With r2SCAN+rVV10, we obtain for the band of the O-H stretch of weakly hydrogen-bonded OH bonded to Si (one mode per cell) at the reacting site after the step O-H* + Si(nPr)(OMe)3 → O-Si(OMe)3* + C3H8 on hydroxylated (101) face of α-cristobalite SiO2 with 4.9 OH nm⁻² present as single silanols (1.6 nm² cell) (remark: not checked against measurements; the product may have lower forms) an infrared intensity (per cell, field normal to the surface) of 8.6 km/mol.